* H at the Σ3 symmetric tilt boundary with (111) boundary plane and [1$\bar{1}$0] tilt axis in fcc Ir, one solute atom per 0.77 nm²: GGA-PBEsol (remark: the same calculation in r2SCAN missed its lab check) min E$_{seg}$ vs. interstitial solute in bulk Ir (E$_{seg}$ < 0: segregation favored) 0.00 eV
* C at the Ir(111)/bilayer graphene coincidence interface, one solute atom per 0.83 nm², matched at 13:16 surface cells, rotated by 13.9°, graphene strained by -0.5% and -0.5%: RPBE+D4 (remark: not checked against measurements; an idealized interface, with no sites tried inside the graphene) min E$_{seg}$ vs. interstitial solute in bulk Ir (E$_{seg}$ < 0: segregation favored) -2.21 eV
* H segregant at the Ta-terminated Ir(111)/WC-type TaN(0001) coincidence interface, one solute atom per 1.02 nm², matched at 16:13 surface cells, rotated by 13.9°, TaN strained by 2.7% and 2.7%: GGA-PBEsol (remark: not checked against measurements; an idealized interface, with no sites tried inside the TaN) min E$_{seg}$ vs. interstitial solute in bulk Ir (E$_{seg}$ < 0: segregation favored) -1.12 eV
* B at the Ir(111)/3C-SiC(111) coincidence interface with Si-terminated SiC, most stable interstitial site, one solute atom per 0.77 nm², matched at 4:3 surface cells, rotated by 30°, SiC strained by 1.9% and 1.9%: r²SCAN (remark: not checked against measurements; an idealized interface, with no sites tried inside the SiC) ΔE$_{seg}$ from a bulk Ir interstitial site (negative = attractive) -1.20 eV